First-principles data

HSE06 gives As on Si's site next to Mg on Si's site in 4H-SiC in P63mc (4H polytype, charge 0, spin 1/2, on the quasi-cubic site of Si and the quasi-cubic site of Si, about C1 symmetry, nucleus: C with 3 Si at 1.85 to 1.87 Å and 1 Mg at 2.17 Å, with the most spin) a ¹³C hyperfine tensor eigenvalue with the smallest absolute value of -4.96 MHz, a principal ¹³C hyperfine coupling constant of intermediate magnitude of -5.04 MHz, a largest-magnitude principal component of the carbon-13 HFC tensor of 154 MHz and a core contribution to A$_{iso}$(¹³C) of -60.9 MHz.